[PBEsol] tetragonal RhPt3 (#123) (remark: doubtful): average v_F = 3.194 10⁵ m/s
[PBEsol] tetragonal PdAgZn (#107): C13 = 134.6 GPa, C33 = 145.7 GPa, C44 = 73.56 GPa, Poisson's ratio (Hill) = 0.380, speed of sound (longitudinal, polycrystalline) = 4.248 km/s, shear sound speed (polycrystalline) = 1.869 km/s
[vdW-DF-cx] tetragonal KTl2NbSe4 (#121): formation energy = -0.81 eV atom⁻¹
[PBEsol] tetragonal ScTiNi4Al2 (#123), in the ScTiCu4Al2 lattice: basal-plane resistivity due to electron-phonon scattering at 300 K = 34.67 μΩ cm, e-ph resistivity at 300 K (I ∥ c) = 31.60 μΩ cm, electron-phonon interaction constant lambda = 0.542, average distance an electron travels between collisions at 300 K = 3.664 nm
[PET-MAD-S 1.6 (machine-learned potential)] orthorhombic AlBNP (#25) (remark: doubtful: it relaxed to a cell whose proportions differ from the given one's by over 8%): volume per atom = 11.3 Å^3/atom
[SevenNet-0 (machine-learned potential)] monoclinic CdHgZn2Te4 (#8): polycrystalline shear modulus in the Voigt-Reuss-Hill approximation = 11.65 GPa, E_VRH = 31.67 GPa, Γ-point frequency of the computational cell's topmost phonon branch = 157.4 cm^-1, HgZnTe2–CdZnTe2 mixing energy (Cm endmembers as reference) = 0.380 meV per atom, Poisson's ratio (Hill) = 0.359, speed of sound (longitudinal, polycrystalline) = 2.967 km/s
[HSE06] hexagonal VWSe2Te2 (#187): maximum spin magnetic moment on a single atom = 1.480 μ_B
[HSE06] tetragonal LiRb2TeF (#123): calculated electronic band gap = 1.65 eV
[r2SCAN] monoclinic TaAu5 (#12), at 9 gigapascals: volume per atom = 16.8 Å^3/atom
[HSE06] BeZn2SeTeS (Cm): formation energy = -0.76 eV atom⁻¹
[PBEsol] BaLaAuS2Se (Cmcm) (remark: without LO-TO splitting): highest optical phonon frequency at Γ = 259 cm^-1
[PBE0@PBE] trigonal GaBNP (#156), (0001) in-plane biaxial strain of -3.6%, no out-of-plane cell relaxation: calculated electronic band gap = 2.14 eV